| crystal | space group | functional | heat of formation [eV/atom] |
|---|---|---|---|
| Sn3Zn4Hg4PbO16 | #3 | r²SCAN | -1.24 |
| Tl2ZnSnO6 | Ibca | r²SCAN | -1.23 |